crystal; space group; system; method; remark; result
MgCaSrAsSb; Cmc21, #36; -; PET-MAD-S 1.6 (machine-learned potential); -; "G_VRH 26.66 GPa; Hill-averaged Young's modulus 65.22 GPa; polycrystalline Poisson's ratio ν (Hill average) 0.223; longitudinal wave speed c_L in a polycrystal 4.361 km s⁻¹; polycrystalline transverse sound velocity 2.603 km s⁻¹; θ_D from elastic constants 277.8 K"
Au4ZnHgGe2S8; Pm; -; HSE06; doubtful: it includes the strain energy of another functional's geometry; alloy formation enthalpy from the Pmn21 parent compounds Au2HgGeS4 and Au2ZnGeS4 3.941 meV per atom
SnPdBa; P213, #198; (001) facet, d_slab = 10.6 Å; r2SCAN; -; "mean NN distance 2.763 Å; film thickness t from the outermost nuclear positions 8.993 Å; min. internuclear distance 2.581 Å"
Sc5RuNi2; I4/mcm; neutral N interstitial, 32-atom cell, from the pure elements; r2SCAN; -; formation enthalpy -2.47 eV
Ti2Se3; P21/m, #11; Ti(i) (q = 0), cell size N_atoms = 30; mBEEF; -; DOS near E_F (about ±0.4 eV) 0.713 states/eV per atom
Ag3La5; P4/mmm, #123; Sr(La) (next to 8 Ag and 6 La), on 1 of 20 sublattice sites; HISS; -; DOS near E_F (about ±0.4 eV) 0.971 states/eV per atom
ZnHf4GeC2; P-6m2, #187; Ti(Hf) (site 2 of 2), on 1 of 16 sublattice sites; r2SCAN; -; substitutional energy 0.08 eV
CaAuAl4Ge2; R-3m; neutral Ge vacancy, 32-atom cell; PBEsol; -; DOS near E_F (about ±0.4 eV) 0.225 states/eV per atom
HgTi; P4/mmm, #123; (101) facet, d_slab = 14.4 Å; r2SCAN; -; specific surface energy 1.33 J m-2
Al4Y4O11; Pm, #6; Ca(Y) (site 1 of 4), on 1 of 8 sublattice sites; HSE06; doubtful; "computed max. energy gap near E_F 2.726 eV; net spin magnetic moment per cell 0.999 μB"
AlB2-type Ga2Ba; -; V(Ba) (q = 0), cell size N_atoms = 24; r2SCAN+SOC; -; DOS near E_F (about ±0.4 eV) 0.567 states/eV per atom
PtRuBaO6; P312, #149; (11-20) facet, d_slab = 10.5 Å; PBEsol; -; EA 5.46 eV
Ca6Pd2Ge; P-62m; (10-10) surface, 20.1 Å film; r2SCAN+SOC; doubtful: it includes the strain energy of another functional's geometry; specific surface energy 0.58 J m-2
BeAl2Te4; I-4; neutral Al vacancy (site 2 of 2), 35-atom cell, from the pure elements; PBEsol; -; formation enthalpy 2.42 eV
SrLaRu2Ge2; P4mm; Ba substituting for La, 1 in 4; r2SCAN+SOC; -; DOS near E_F (about ±0.4 eV) 0.556 states/eV per atom
ScTe; P63/mmc, #194; S(Te) (site 2 of 2), 25% S-doped; r2SCAN; -; "lattice constant a 3.978 Å; c-axis lattice parameter 13.80 Å; average distance from the impurity site to the 6 nearest atoms 2.745 Å; ΔV_atom/V_atom -6.984 %"
AuBa2O4; I4/mmm, #139; -; HSE12s; -; computed energy gap 0.00 eV
Rh2TaHf3; P4/mmm, #123; (110) facet, d_slab = 9.2 Å; LDA; doubtful: it includes the strain energy of another functional's geometry; specific surface energy 2.12 J m-2
Zn12SbAs7O24; P1; -; SevenNet-0+D3(BJ) (machine-learned potential); -; average volume per atom 15.2 Å³/atom
AuRb2Cl; R-3m, #166; -; r2SCAN+D4; -; "computed max. energy gap near E_F 3.065 eV; computed highest occupied to lowest unoccupied eigenvalue gap 3.065 eV"
BaMgCu; P4/nmm; (100) surface, 10.8 Å film; vdW-DF-C09; -; work function Φ 1.97 eV
Sb3AsTe3; C2/m, #12; V(As) (q = 0), pure-element reservoirs, 42-atom supercell; rVV10; -; formation enthalpy 1.55 eV
ordered Rb0.5K0.5MnF3; I-42m, #121; -; HSE06; "not the ground state; doubtful: it includes the strain energy of another functional's geometry"; alloy formation enthalpy from the I4/mcm parent compounds KMnF3 and RbMnF3 1.450 meV per atom
Ru5MoW2Ta2; P2/m, #10; Ni(Ru) (next to 2 Mo, 5 Ru, 2 Ta and 4 W), on 1 of 15 sublattice sites; HISS; -; DOS near E_F (about ±0.4 eV) 0.278 states/eV per atom